- O3 on TiN(111) with the next N layer replaced by a full layer of O, coverage 1.08 per nm², intact: vdW-DF2 (remark: not checked against measurements; an idealized termination; at best metastable, as a reacted form is lower in r2SCAN+rVV10; a bond of the surface opens) adsorption energy (negative if bound) -4.04 eV
- clean Mo(110), Hf atom (in Cl3Hf; bonded to 3 Cl, and to 4 Mo of the surface) of the adsorbed product of the step HfCl4 → HfCl3* + Cl*, coverage 0.89 per nm²: r2SCAN ΔSCF on r2SCAN+rVV10 geometries (remark: not checked against measurements; the product may have lower forms; less sure for a transition metal in a compound) core-level Hf 4f7/2 binding-energy shift (relative to Hf bonded to 4 Cl in gaseous HfCl4, after adding the adsorbate-free surface's work function) -4.19 eV, initial-state part of the Hf 4f7/2 shift (relative to Hf bonded to 4 Cl in gaseous HfCl4, after adding the adsorbate-free surface's work function) -1.03 eV, final-state (screening) part of the Hf 4f7/2 shift (relative to Hf bonded to 4 Cl in gaseous HfCl4, after adding the adsorbate-free surface's work function) -3.16 eV
- gas-phase ion-pair formation e⁻ + SiH2(OtBu) → SiH2⁻ + OtBu⁺ (rearranged) + e⁻: B2GP-PLYP-D3(BJ)//ωB97X-D3(BJ) (remark: not checked against measurements) thermochemical threshold energy at 0 K 8.67 eV
- a-Al2O3 with an OH site density of 7.2 sites/nm², MoCl5 adsorbed on a full inhibitor layer of iodoethane (bound by EtI + H* → C2H5* + HI; 4.5 per nm²), less one molecule per cell,, 1.11 nm² cell: transition-state theory on optB88-vdW//r2SCAN+rVV10 (remark: not checked against measurements; a better pose may have been missed; one patch of a glass that a learned potential made; the slab has a lower form; with estimated vibrations) Arrhenius activation energy of molecular desorption (400 °C) 0.73 eV, log10 of the rate constant of molecular desorption in s⁻¹ (250 °C) 9.5, log10 of the rate constant of molecular desorption in s⁻¹ (400 °C) 11.1, log10 of the rate constant of molecular desorption in s⁻¹ (550 °C) 12.1